Simulation summary

DFT (r2SCAN) run on Y4GaN5 (R-3m) finished: atomic volume = 15.2 Å3/atom
DFT (r2SCAN) run on MgVO2(001) surface (I41/amd) finished: surface energy per unit area = 1.31 J m⁻²